An O atom (of a hydroxyl; neighbours Zn at 1.99 Å (which has 4 O), In at 2.18 Å (6 O), Zn at 2.31 Å (5 O); H at 0.978 Å; 0.98 Å from the defect) at interstitial H (charge +1; as a hydroxyl; nearest metals Zn at 2.3 Å, In at 2.5 Å, Zn at 2.6 Å, Ga at 2.6 Å and Zn at 2.8 Å) in InGaZnO4 with an amorphous structure was studied in LAK with a full core hole on r²SCAN geometries (remark: such values missed their lab check; a learned potential made the glass), where its shift of the onset of the O K-edge absorption (relative to the same atom without the defect) equals 1.75 eV and its shift of the centroid of the O K-edge absorption (relative to the same atom without the defect) equals 0.74 eV. An O atom (neighbours In at 2.09 Å (which has 6 O), In at 2.14 Å (5 O), In at 2.17 Å (6 O), In at 2.20 Å (5 O); 3.01 Å from the defect) at an O vacancy (charge 0; the missing O was bonded to 4 In; nearest metals In at 1.6 Å, In at 1.8 Å, In at 2.2 Å, In at 2.5 Å and In at 3.6 Å) in In2O3 with an amorphous structure was studied in LAK with a full core hole on r²SCAN geometries (remark: such values missed their lab check; a learned potential made the glass), where its shift of the onset of the O K-edge absorption (relative to the same atom without the defect) equals -0.29 eV and its shift of the centroid of the O K-edge absorption (relative to the same atom without the defect) equals 0.48 eV.